Formula; Symmetry; Theory; Result
tetragonal La₂Pd₂Pt₄P; I4/mmm, No. 139; r2SCAN; "real part of the dielectric constant at a wavelength of 633 nm -1.5; imaginary permittivity ε″ at 633 nm 13"
ZnC2O4; P21/c; HSE06; computed band gap 5.18 eV
C15H11Br2N3Zn; C2/c; r2SCAN+rVV10; enthalpy of formation -0.10 eV atom⁻¹
NdCr2Si2; I4/mmm; r2SCAN; "real part of the dielectric constant at a wavelength of 633 nm 16; imaginary permittivity ε″ at 633 nm 22"